Calculated properties

Compound & Space group & Method & Formation energy [eV per atom] \\
\hline
Hf$_{4}$SbC$_{2}$As & P$\bar{6}$m2 & r2SCAN meta-GGA & -1.0 \\
AgRhS2 & R-3m & r2SCAN meta-GGA & -0.5 \\